DFT results

vdW-DF2 gives half-Heusler TiCoSn a Ti spin moment of 0.28 Bohr magnetons and a Co spin moment of 0.35 Bohr magnetons.

r2SCAN+D4 gives Ti4O7 [P-1] a Ti spin moment of 0.36 Bohr magnetons.

r2SCAN-L gives rhombohedral TiF3 a Ti spin moment of 0.69 Bohr magnetons.

HSE06 hybrid DFT predicts that tetragonal TiRh [P4/mmm] has a Ti spin moment of 0.47 Bohr magnetons.

optB88-vdW gives Ti2Ga [P63/mmc] a Ti spin moment of 0.00 Bohr magnetons.

r2SCAN+D3 predicts that spinel LiTi2O4 has a Ti spin moment of 0.20 Bohr magnetons.

optB88-vdW gives hexagonal Ti5Si3 [P63/mcm] a Ti spin moment of 0.00 Bohr magnetons.

r2SCAN-L gives B2 TiNi [Pm-3m] a Ti spin moment of 0.00 Bohr magnetons and a Ni spin moment of 0.00 Bohr magnetons.